Q: What does r2SCAN+rVV10 give for orthorhombic Sr2HgAsP (Cmc2_1)?
A: The electron DOS effective mass is 0.14 m₀, the electron effective density of states (Nc) at 300 K is 1.4e+18 cm⁻³, the energy separation to the next conduction band is 0.74 eV, the hole effective mass is 0.40 m₀, the mh* (DOS) is 0.53 m₀ and the NV (300 K) is 9.8e+18 cm⁻³.

Q: What does r2SCAN+U give for tetragonal Y2Cr2O7 (I4_1/a)?
A: The electron DOS effective mass is 2.0 m₀, the electron effective density of states (Nc) at 300 K is 7.3e+19 cm⁻³, the energy distance to the next-lowest conduction band with the same spin orientation is 0.16 eV, the ΔE from CBM to opposite-spin CBM is 1.67 eV, the hole effective mass is 3.4 m₀ and the mh* (DOS) is 6.5 m₀.